r2SCAN run on CaPd7 in Fm-3m finished: 3d-projected local density of states at the Fermi level per eV per calcium atom = 0.067, 4d-projected local density of states at the Fermi level per eV per palladium atom = 1.56
r2SCAN run on SrPd3As in P4/nmm finished: 4d-projected local density of states at the Fermi level per eV per strontium atom = 0.14, 4d-projected local density of states at the Fermi level per eV per palladium atom = 0.42, 4s-projected local density of states at the Fermi level per eV per arsenic atom = 0.013, 4p-projected local density of states at the Fermi level per eV per arsenic atom = 0.69
r2SCAN run on FeCo2 in Cmcm finished: 3d-projected local density of states at the Fermi level per eV per iron atom = 0.42, 3d-projected local density of states at the Fermi level per eV per cobalt atom = 0.67
r2SCAN run on VPd6Ag3 in P21/m finished: 3d-projected local density of states at the Fermi level per eV per vanadium atom = 2.15, 4d-projected local density of states at the Fermi level per eV per palladium atom = 0.53, 4d-projected local density of states at the Fermi level per eV per silver atom = 0.073
r2SCAN run on Hf4BSe5 in C2/m finished: 5d-projected local density of states at the Fermi level per eV per hafnium atom = 0.45, 2p-projected local density of states at the Fermi level per eV per boron atom = 0.080, 4p-projected local density of states at the Fermi level per eV per selenium atom = 0.11
r2SCAN run on GdRh2 in Fd-3m finished: 5d-projected local density of states at the Fermi level per eV per gadolinium atom = 0.32, 4f-projected local density of states at the Fermi level per eV per gadolinium atom = 0.017, 4d-projected local density of states at the Fermi level per eV per rhodium atom = 0.49
r2SCAN run on Y2IrIn8 in P4/mmm finished: 4d-projected local density of states at the Fermi level per eV per yttrium atom = 0.46, 5d-projected local density of states at the Fermi level per eV per iridium atom = 0.38, 5s-projected local density of states at the Fermi level per eV per indium atom = 0.083, 5p-projected local density of states at the Fermi level per eV per indium atom = 0.23
r2SCAN run on Cu6Au5Ga in Cmmm finished: 3d-projected local density of states at the Fermi level per eV per copper atom = 0.11, 5d-projected local density of states at the Fermi level per eV per gold atom = 0.092, 4s-projected local density of states at the Fermi level per eV per gallium atom = 0.14, 4p-projected local density of states at the Fermi level per eV per gallium atom = 0.51